First-principles data

formula, space group, functional, magnetic moment per atom [Bohr magnetons per atom]
CaIrO₄, "C2/c, #15", PBEsol, 0.17